PBEsol predicts that Si substituting for Al (next to 8 Al and 4 Cu) in CuAl3 (space group C2/m) (1 in 27) has an electronic density of states near the Fermi level (within about 0.4 eV) of 0.337 states/eV per atom.
vdW-DF-cx gives AgCu3Br4 (space group P-43m) a calculated electronic band gap of 0.78 eV.
PBE gives neutral V_Ga in AlGaAsSb (space group R3m) (28-atom cell) an average displacement of first-nearest-neighbor atoms away from the defect site of -0.350 Å and a largest displacement magnitude among host-lattice atoms of 0.421 Å.
MACE-MPA-0+D3(BJ) (machine-learned potential) predicts that HfSi2GeO8 (space group P-1) has a polycrystalline shear wave velocity of 4.796 km s⁻¹ and a Debye temperature (elastic) of 754.3 K.